Calculated properties

Formula, System, Method, Remark, Result
TiN(001)–amorphous HfO2–TiN(001) junction, "N vacancy (in the electrode's outer plane; nearest its centre are Ti at 2.1 Å, Ti at 2.3 Å and Ti at 2.3 Å) in a stack", PBEsol on r2SCAN geometries, "atoms' shifts narrowly missed their lab check; one small model of the interface; the stack has a lower, rebuilt form", "initial-state N 1s binding-energy shift caused by the defect (mean over 2 atoms 3.0 Å from the defect's centre, the lower in value of 2 sorts there) 0.04 eV; initial-state N 1s binding-energy shift caused by the defect (one atom 3.0 Å from the defect's centre, the higher in value of 2 sorts there) 0.13 eV; initial-state O 1s binding-energy shift caused by the defect (one atom 3.0 Å from the defect's centre) 0.10 eV; initial-state O 1s binding-energy shift caused by the defect (one atom 3.3 Å from the defect's centre) 0.09 eV"
polar-oriented Al0.25Ga0.75N with Si3N4 overlayers, "N vacancy (charge -1; 3.4 Å into the amorphous Si3N4 from the interface at the metal face (0001) of Al0.25Ga0.75N; nearest its centre are Si at 1.6 Å, Si at 1.7 Å and Si at 1.8 Å) in a stack", PBEsol on HSE06 geometries, atoms' shifts narrowly missed their lab check; one small model of the interface, "initial-state N 1s binding-energy shift caused by the defect (one atom 2.8 Å from the defect's centre, the lower in value of 2 sorts there) -0.60 eV; initial-state N 1s binding-energy shift caused by the defect (one atom 2.8 Å from the defect's centre, the higher in value of 2 sorts there) -0.50 eV; initial-state N 1s binding-energy shift caused by the defect (one atom 3.0 Å from the defect's centre) -0.45 eV; initial-state N 1s binding-energy shift caused by the defect (one atom 3.1 Å from the defect's centre) -0.64 eV; initial-state N 1s binding-energy shift caused by the defect (one atom 3.2 Å from the defect's centre) -0.28 eV; initial-state Si 2p binding-energy shift caused by the defect (one atom 3.4 Å from the defect's centre, the lower in value of 2 sorts there) -0.43 eV"
SiO2/Si3N4 interface model 2, "N dangling bond (backed by two Si) (charge +1; 5.3 Å into the amorphous Si3N4 from the interface; nearest its centre are N at 0.0 Å, N at 1.5 Å and Si at 1.7 Å) in a stack", PBEsol on HSE06 geometries, atoms' shifts narrowly missed their lab check; one small model of the interface, "initial-state N 1s binding-energy shift caused by the defect (one atom 2.8 Å from the defect's centre, the 4th highest in value of 4 sorts there) 0.31 eV; initial-state N 1s binding-energy shift caused by the defect (one atom 2.8 Å from the defect's centre, the 3rd highest in value of 4 sorts there) 0.56 eV; initial-state N 1s binding-energy shift caused by the defect (one atom 2.8 Å from the defect's centre, the 2nd highest in value of 4 sorts there) 0.97 eV; initial-state N 1s binding-energy shift caused by the defect (one atom 2.8 Å from the defect's centre, the highest in value of 4 sorts there) 1.25 eV; initial-state Si 2p binding-energy shift caused by the defect (one atom 2.9 Å from the defect's centre) 1.07 eV; initial-state N 1s binding-energy shift caused by the defect (one atom 2.9 Å from the defect's centre) 1.00 eV"